Computed values

Calculations on BaB₄O₇ (No. 62) with r2SCAN yield a volume of 8.9 Å³/atom. With r2SCAN+U, we obtain for MnTa₂O₅F₂ (No. 15) a volume of 12.4 Å³/atom.